Calculated properties

[PBEsol on HSE06 geometries] baddeleyite-type HfO2, Zr–O complex (Zr_Hf–O_i), charge -1, spin 1/2, about C1 symmetry, nucleus: Zr with 8 O at 2.06 to 2.38 Å, part of the defect, 2.35 Å from the atom with the most spin (remark: this charge is never the stable one; the isotropic part is numerically unsure by about 3 MHz; the isotropic part lacks core polarization): ⁹¹Zr Fermi contact term A_iso = 4.40 MHz
[PBEsol on HSE06 geometries] wurtzite GaN (space group P63mc), Cd on Ga's site next to In on Ga's site, charge +1, spin 1, about C1 symmetry, nucleus: Cd with 4 N at 2.11 to 2.20 Å, part of the defect, 2.19 Å from the atom with the most spin: spin density integrated over the atom's Voronoi cell = 0.065 electrons
[HSE06] zircon-type HfO4Si, Al–H complex (Al_Si–H_i), charge +1, spin 1/2, about C1 symmetry, nucleus: O with 1 Si at 1.64 Å and 2 Hf at 2.17 to 2.31 Å, 2.77 Å from the atom with the most spin: a_iso(¹⁷O) = -4.34 MHz, axial component of the ¹⁷O hyperfine tensor, (A∥ − A_iso)/2 = -4.39 MHz, eQV_zz/h at the ¹⁷O nucleus = -2.38 MHz, electric field gradient asymmetry parameter = 0.37, spin density integrated over the atom's Voronoi cell = 0.023 electrons, local s-channel spin population (PAW-sphere projection) = 0.001 electrons
[DD-PBE0 on HSE06 geometries] h-BN, Si–H complex (Si_B–H_i), at the measured lattice, charge +1, spin 1/2, about Cs symmetry, nucleus: N with 2 B at 1.43 to 1.44 Å and 1 Si at 1.69 Å, 1.69 Å from the atom with the most spin, mean of 2 alike (remark: this charge is never the stable one): isotropic hyperfine parameter A_iso of ¹⁴N = 14.6 MHz, ¹⁴N anisotropic hyperfine constant b (A∥ = a + 2b) = 3.11 MHz, ¹⁴N NQCC = -1.37 MHz, spin density integrated over the atom's Voronoi cell = 0.054 electrons
[PW6B95-D3(BJ)//ωB97X-D3(BJ)] gas-phase protolysis Pt(acac)2 + CH3CH(CH3)OH → Pt(CH3CH(CH3)O)(acac) + Hacac, Hacac: acetylacetone (enol), acac: acetylacetonate (remark: the same calculation in ωB97M-V missed its lab check on activation energies): ΔH‡(298 K) relative to separated reactants on the singlet surface = 102.4 kJ/mol
[ωB97M-V/C-PCM//B3LYP-D4] rupture of the silicon–oxygen bond of the low-k organosilicate model compound Si(OSiH3)2(CH3)-OSiH3 by the combined action of HF and H3O⁺ in an aqueous medium, 3 additional explicit waters, 1 M preassociated etchant, second alternative path, associative mechanism (remark: this method missed its lab check): largest free energy barrier at 25 °C measured from the reactants or any preceding minimum = 99.5 kJ/mol
[r²SCAN+rVV10] Cl/Si(100)-(2×1) (1 ML, one Cl per dimer atom), F atom (in F5Ta; bonded to Ta; F-Ta 1.87 Å; one of 3 alike) of reacted TaF5 (turned into ClF5Ta (with Cl from the slab, on Si)), adsorbed at a surface density of 0.85 × 10¹⁴ per cm² (remark: other products may be lower): height above the topmost non-hydrogen atom of the adsorbate-free surface = 1.5 Å
[ωB97M-V/SMD//B3LYP-D4] aqueous Si(OH)2F-OSiH3 + F⁻ reaction (Si–O cleavage, SiO2 cluster model), 2 extra explicit H2O, [etchant] = 1 M, associative pathway (remark: this method missed its lab check; the change with temperature is unreliable): largest free energy barrier at 80 °C measured from the reactants or any preceding minimum = 55.0 kJ/mol, lg(k/s⁻¹) per bond from Eyring theory at 80 °C and c(etchant) = 1 mol/L = 4.7
[LAK with a full core hole on r²SCAN geometries] amorphous Ga-Zn oxide (Ga:Zn = 2:1), O atom (neighbours Ga at 1.87 Å (which has 5 O), Ga at 1.92 Å (3 O), Zn at 1.93 Å (4 O); 3.07 Å from the defect) at an O vacancy (charge 0; the missing O was bonded to 3 Ga; nearest metals Ga at 1.6 Å, Ga at 1.7 Å, Ga at 2.4 Å, Ga at 2.8 Å and Zn at 3.1 Å), 1 eV broadening, energy scale calibrated to ZnO's measured peak (remark: not checked against measurements; a learned potential made the glass; includes a lasting rearrangement of the glass): X-ray absorption cross-section σ at O K-edge peak 1 of 3 = 0.83 Mb, σ_peak (O K-edge, 2nd of 3 peaks) = 0.99 Mb, O K-edge XANES intensity at the top of peak 3 of 3 (as a cross section) = 0.57 Mb
[harmonic transition-state theory on RPBE//rev-vdW-DF2] reaction Mo(N(CH3)2)4* + H* → Mo(N(CH3)2)3* + HN(CH3)2* on Mo(321) precovered with 10.8 H per nm², cell cross-section 1.67 nm^2 (remark: only an estimate, as no saddle converged; may be too fast, as any rise to the separated fragments isn't counted): log10 of the forward rate coefficient in s⁻¹ per surface site at 200 °C, for unit coverages of the reactants = 2.2, log10 of the forward rate coefficient in s⁻¹ per surface site at 300 °C, for unit coverages of the reactants = 4.3, log10 of the forward rate coefficient in s⁻¹ per surface site at 400 °C, for unit coverages of the reactants = 5.8
[B2GP-PLYP-D3(BJ)//ωB97X-D3(BJ)] gaseous Sc(vinyl)3, name: trivinylscandium (remark: not checked against measurements): vertical IE = 9.01 eV, adiabatic IE with rearrangement upon ionization = 5.39 eV, EA_ad (rearranged anion structure) = 0.24 eV, anion vertical detachment energy (after anion rearrangement) = 0.79 eV
[r²SCAN+rVV10] P42/nmc tetragonal HfO2 containing 6.25% yttrium and 6.25% phosphorus on the metal sites, zero stress, one Hf28Y2P2O64 special quasirandom structure (SQS) (remark: this method missed its lab check; the tetragonal cell is distorted, and is tetragonal only on average): tr(ε^S)/3 (static, relative) = 30.7, lowest eigenvalue of the clamped static dielectric tensor = 22.0, middle principal static relative permittivity at fixed strain = 33.6, highest principal static relative permittivity at constant strain = 36.6
[RPBE on rescaled r²SCAN geometries] cubic AlMo3 (space group Pm-3n), freestanding (100) thin film (t = 1.18 nm), 9-layer slab, Al/Mo-terminated on both sides, transport along the lower-conductivity in-plane <100> direction at 300 K (remark: not checked against measurements): ballistic conductance per unit width at E − EF = -0.2 eV = 9.70 G₀/nm, ballistic conductance per unit width at E − EF = -0.1 eV = 9.47 G₀/nm, ballistic conductance per unit width at E − EF = +0.1 eV = 8.18 G₀/nm, ballistic conductance per unit width at E − EF = +0.2 eV = 8.83 G₀/nm
[HISS + transition-state theory with a kT/h prefactor] N dangling bond (backed by two Si) near the interface of Si3N4 on Si(001), 3.0 Å into the amorphous Si3N4 from interface 1, total charge 0, reaction: N-H + H′2 → N-H′ + HH′ (remark: one path at one site in one model; not checked against measurements): base-10 logarithm of the zero-point-corrected forward rate in s⁻¹ at 125 °C = -14.7, base-10 logarithm of the zero-point-corrected forward rate in s⁻¹ at 400 °C = -3.2
[RPBE//r²SCAN+rVV10] H-covered InN(000-1), reaction AlCl3(g) + H* → AlCl2* + HCl(g) (exchange with a surface group; the molecule's Cl atom bonds to the surface group's H atom, and the rest of the molecule stays on the surface) at a surface N atom, H on three top atoms in four, 1.30 nm² cell (remark: not checked against measurements): adsorption energy before reaction (negative if bound) = -2.40 eV, energy change on going from the separated reactants to the separated products = 0.11 eV, energy change from separated reactants to products still adsorbed on the surface = 0.07 eV, energy of desorption of the gaseous product = 0.04 eV
[r²SCAN ΔSCF on r²SCAN+rVV10 geometries] pristine Ir(111), F atom (bonded to C; one of 6 alike) of intact adsorbed hexafluoroacetylacetone (enol), adsorbed at a surface density of 0.98 × 10¹⁴ per cm² (remark: not checked against measurements): core-level F 1s binding-energy shift (relative to F bonded to C in gaseous Hhfac, a mean over 6 such atoms, after adding the adsorbate-free surface's work function) = -2.03 eV, initial-state part of the F 1s shift (relative to F bonded to C in gaseous Hhfac, a mean over 6 such atoms, after adding the adsorbate-free surface's work function) = -0.18 eV, final-state (screening) part of the F 1s shift (relative to F bonded to C in gaseous Hhfac, a mean over 6 such atoms, after adding the adsorbate-free surface's work function) = -1.85 eV